DFT results

Formula, Space group, Functional, Static dielectric constant ε0
MnO8Pt3, R-3m, r2SCAN+rVV10 and HSE06, 10
AgCd2InSe4, I-42m, r2SCAN and r2SCAN+rVV10, 10
Ca4MnO5, I4/m, r2SCAN+U and HSE06, 38
Fe2O9Sr3Te, P-3m1, r2SCAN+U and HSE06, 28